DFT results

PBEsol, harmonic predicts that Y5Ge3 (No. 193) has a lowest Γ-point optical phonon frequency (PBEsol, negative if imaginary) of 23 1/cm, a PBEsol maximum zone-center phonon frequency without the nonanalytic term of 214 1/cm, a PBEsol frequency of the softest cell-doubling mode (negative values denote imaginary modes) of 32 1/cm, a largest imaginary phonon frequency from PBEsol (shown as negative, 0 if none) of 0 1/cm, an upper edge of the PBEsol phonon spectrum of 216 1/cm and a ⟨ωph⟩ from PBEsol of 135 1/cm.